First-principles data

Ga<sub>3</sub>PN<sub>2</sub> (space group Cmc2<sub>1</sub>, No. 36) by DFT-r2SCAN (remark: doubtful: it includes the strain energy of another functional's geometry) → energy of mixing from GaP and GaN in the P3m1 structure 136.0 meV/atom